GaBa4O (110) (Pmn2_1), thickness t = 12.4 Å by r2SCAN meta-GGA → vacuum work function 2.4 eV
BaPdIn (C2/m), (001) surface, 22.8 Å film by rev-vdW-DF2 → vacuum work function 2.5 eV
Al2AuSc3 (110) (P4/mmm), thickness t = 4.8 Å by GGA-PBEsol → vacuum work function 3.5 eV
Ti3ZrN2 (010) (Amm2), thickness t = 3.5 Å by GGA-PBEsol → vacuum work function 3.8 eV
Fe2GeSi (P4/mmm), (110) surface, 7.9 Å film by GGA-PBEsol → vacuum work function 4.9 eV
Mg2RuGa (P63/mmc), (10-10) surface, 11.2 Å film by r2SCAN+SOC → vacuum work function 3.6 eV
W6NbTa (100) (Imm2), thickness t = 7.9 Å by r2SCAN meta-GGA → vacuum work function 4.2 eV
ZnAu2Ni (110) (P4mm), thickness t = 4.0 Å by SG4 → vacuum work function 4.8 eV
HfMgAs2, (11-20) film, thickness: approx. 8 Å, indexing: ordered cell by DFT-LDA → vacuum work function 4.5 eV
ZnAuHf4C2 (11-20) (P-6m2), thickness t = 8.1 Å by HSE12s → vacuum work function 3.3 eV
InZnAg2 (100) (I4/mmm), thickness t = 8.3 Å by DFT-LDA → vacuum work function 4.6 eV
ZnRb2Ge (010) (Cmcm), thickness t = 11.8 Å by r2SCAN meta-GGA → vacuum work function 2.4 eV
CuPdAsO (100) (P4/nmm), thickness t = 5.8 Å by r2SCAN meta-GGA → vacuum work function 5.1 eV
MoWTi2C4 (11-20) (R3m), thickness t = 4.6 Å by r2SCAN+rVV10+SOC → vacuum work function 4.4 eV
VO2 (vanadium(IV) oxide) (I4/m), (100) face, thickness t = 5.0 Å by r2SCAN meta-GGA → vacuum work function 5.5 eV [lab value: VO2 (P21/c): work function = 4.81 eV]
Zn4Cu4Hf (100) (I4/mmm), thickness t = 4.2 Å by vdW-DF2 → vacuum work function 4.8 eV
TlFe2S2 (100) (I4/mmm), thickness t = 7.3 Å by GGA-PBEsol → vacuum work function 4.4 eV
Ga2IrO6, (010) film, about 10 Å thick, orientation given in the ordered crystal's axes, with selenium in place of the outermost oxygen by DFT-LDA → vacuum work function 5.5 eV
TaZrHf2S8 (C2/m), sheet, 1 monolayer by HSE06+D3(BJ) → vacuum work function 5.2 eV
Zn2ZrMg (110) (Fm-3m), thickness t = 16.1 Å by GGA-PBEsol → vacuum work function 4.3 eV
Al2Au8Y (110) (C2/m), thickness t = 12.1 Å by SG4 → vacuum work function 4.7 eV
Ag2RhSr4, (110) film, about 13 Å thick, orientation given in the ordered crystal's axes, with calcium in place of the outermost strontium by DFT-LDA → vacuum work function 2.1 eV
ZnIrZr2 (010) (P2_1/m), thickness t = 6.5 Å by SG4 → vacuum work function 3.8 eV
Mo4WNb (100) (Cmm2), thickness t = 9.5 Å by HSE06 hybrid DFT → vacuum work function 4.0 eV